β-Si₃N₄(10-10) termination carrying 4.5 NH₂ + 4.5 NH per nm², surface N atom (bonded to 3 H and Si; donating an H bond to Cl, donating 2 H bonds to N; level with the adsorbate-free surface's top heavy atom) beside reacted HCl (split into Cl (with no bond to the surface) and H (on N)), 0.76 nm⁻² coverage by HSE06 ΔSCF on r2SCAN+rVV10 geometries (remark: its lab check passed, but had no case like this; other products may be lower) → core-level N 1s binding energy (from the vacuum level of the adsorbate-free surface, calibrated to one measured line) 404.25 eV, core-level N 1s binding-energy shift (relative to the substrate's own line) 2.85 eV
silanol-terminated SiO₂ (α-cristobalite, (101) face) with 4.9 single ≡Si–OH sites per nm², N atom (in C8H18MoN2; bonded to C and Mo; accepting an H bond from O; one of 2 alike) of the adsorbed product of the step O-Mo(NtBu)2(NMe2)* + H → O-Mo(NtBu)2* + HNMe2 (earlier: Mo(NtBu)2(NMe2)2 binds at O-H and loses NMe2 as HNMe2), 0.61 nm⁻² coverage by r2SCAN ΔSCF on r2SCAN+rVV10 geometries (remark: its lab check passed, but had no case like this; the product may have lower forms) → core-level N 1s binding energy (from the vacuum level of the adsorbate-free surface, calibrated to one measured line) 402.83 eV